We ran GGA-PBEsol on a (010) slab of SiS2 (thickness ~12 Å, O replacing the outermost S atoms) and found that its ionization energy is 6.92 eV. We ran DFT-LDA on the (110) surface of In2PBi (I-42d) (6.7 Å film) and found that its ionization energy is 4.76 eV. When the (010) surface of cadmium zinc telluride (Cd2ZnTe3) (Cc) (slab thickness = 13.5 Å) is calculated with GGA-PBEsol, the ionization energy is 5.23 eV. We ran HSE06 hybrid DFT on the (010) surface of Pb5S2SeTe2 (C2/m) (4.4 Å film) and found that its ionization energy is 5.00 eV. We ran HSEsol on the (100) NaZnAsO4 surface (I-4) (slab thickness = 12.8 Å) and found that its ionization energy is 8.15 eV. We ran HISS+SOC on the (11-20) surface of yttrium hafnium cobalt arsenide (YHfCoAs2) (P6_3mc) (slab thickness = 8.0 Å) and found that its ionization energy is 3.96 eV. We ran r2SCAN+D4 on the (010) surface of strontium calcium oxide (SrCaO4) (C2/m) (slab thickness = 9.5 Å) and found that its ionization energy is 3.90 eV. We ran HSE06 hybrid DFT on the (101) HgGa2Po4 surface (I-42m) (slab thickness = 5.5 Å) and found that its ionization energy is 5.33 eV. When the (010) surface of PtGeTe (Pca21) (12.6 Å film) is calculated with r2SCAN-L, the ionization energy is 5.01 eV. When the (11-20) SnGe4Se2Te3 surface (R3m) (slab thickness = 8.3 Å) is calculated with MS-PBEl, the ionization energy is 4.59 eV. We ran GAM on the (001) surface of cesium zinc bromide (CsZnBr3) (C2/m) (slab thickness = 17.4 Å) and found that its ionization energy is 6.24 eV. We ran HSE06 hybrid DFT on the (010) surface of MgCdZnTe3 (Cm) (4.5 Å film) and found that its ionization energy is 6.09 eV. We ran HISS on the (100) surface of sodium cobalt oxide (Na3CoO2) (P4_2/mnm) (slab thickness = 9.3 Å) and found that its ionization energy is 3.76 eV. We ran mBEEF on the (100) surface of AcZnPO (P4/nmm) (6.1 Å film) and found that its ionization energy is 4.03 eV. When the (010) La4N2SSe2 surface (C2/m) (slab thickness = 8.0 Å) is calculated with r2SCAN meta-GGA, the ionization energy is 3.60 eV. When the (11-20) Ga2Al2NP3 surface (R3m) (slab thickness = 5.5 Å) is calculated with GGA-PBEsol, the ionization energy is 5.41 eV. We ran HSE06 hybrid DFT on the (11-20) Mg2Cd3SeTe4 surface (R3m) (slab thickness = 9.0 Å) and found that its ionization energy is 6.07 eV. When the (100) surface of cesium thallium antimonide (Cs2TlSb) (Imm2) (slab thickness = 11.5 Å) is calculated with GGA-PBEsol, the ionization energy is 2.15 eV. When the (001) surface of barium copper selenide (BaCu2Se2) (Pnma) (slab thickness = 5.3 Å) is calculated with GGA-PBEsol, the ionization energy is 3.42 eV. We ran r2SCAN meta-GGA on an ultrathin sheet of indium sulfide (In2S3) and found that its ionization energy is 7.07 eV. When the (001) surface of Na2HgF4 (C2/m) (5.1 Å film) is calculated with HSE06 hybrid DFT, the ionization energy is 7.78 eV. When the (010) surface of CaBiO3 (P21/c) (9.0 Å film) is calculated with TM, the ionization energy is 5.46 eV. When the (11-20) surface of lead telluride (PbTe) (P6_3/mmc) (slab thickness = 13.5 Å) is calculated with DFT-LDA, the ionization energy is 4.51 eV. In the lab, PbTe (Fm-3m) shows an ionisation energy of 5 eV (sum of gap and electron affinity). We ran TASK on the (100) SrTeO4 surface (Pbcn) (slab thickness = 8.4 Å) and found that its ionization energy is 6.63 eV. When a neutral sulfur antisite on the platinum site (next to 1 S and 5 Se) in a sheet of Pt2SSe3 (supercell size: 24 atoms) is calculated with HISS (remark: doubtful), the ionization energy is 5.97 eV. When the (11-20) surface of lithium silver carbide (LiAgC2) (P-6m2) (slab thickness = 7.5 Å) is calculated with r2SCAN meta-GGA, the ionization energy is 6.80 eV. When an ultrathin sheet of ReSTe (P-1) (2-layer) is calculated with DFT-LDA, the ionization energy is 5.22 eV. When a sheet of WTe2 (P-6m2) (2 layers) is calculated with vdW-DF-cx, the ionization energy is 4.74 eV. When the (110) surface of calcium tin sulfide (CaSn2S3) (I4/mmm) (slab thickness = 8.6 Å) is calculated with r2SCAN meta-GGA, the ionization energy is 3.95 eV. We ran v2-sregTM on the (10-11) surface of aluminum phosphide (AlP3) (R-3m) (slab thickness = 10.2 Å) and found that its ionization energy is 4.78 eV. We ran AM05 on the (001) surface of Rb2PdH2 (I4/mmm) (12.7 Å film) and found that its ionization energy is 1.54 eV. When the (11-20) Rb4SeTe surface (R-3m) (slab thickness = 5.8 Å) is calculated with GGA-PBEsol, the ionization energy is 3.33 eV.